First-principles data

We ran HSE on KAgSbCl6 (C2) and found that its theoretical energy band gap is 0.0 eV. When SnCo3Ge2 (P6/mmm) is calculated with DFT-LDA, the lowest zone-centre optic mode frequency (negative when imaginary) is 97.50 cm⁻¹. When YSi (P21/m) is calculated with r²SCAN, the elastic Debye temperature θD is 467.9 K. We ran Stillinger-Weber (force field) on Cd2SeTe (P3m1) and found that its mean atomic volume is 31 Å3/atom. When Rh2Ir (Immm) is calculated with r2SCAN-L (remark: doubtful: it includes the strain energy of another functional's geometry), the formation energy is 0.0 eV/atom. When AlInO2 (aluminum indium oxide) (I4mm) is calculated with GGA-PBEsol, the formation energy is -1.9 eV/atom. When LaCdGa2Al intermetallic (I-4m2) is calculated with PET-OMat-S (machine-learned potential) (remark: without LO-TO splitting), the highest phonon wavenumber at q = 0 (without LO–TO splitting) is 230 cm⁻¹. When W3Mo2Ru intermetallic (P4/mmm) is calculated with DFT-LDA (remark: doubtful: it includes the strain energy of another functional's geometry), the formation energy is 0.1 eV/atom.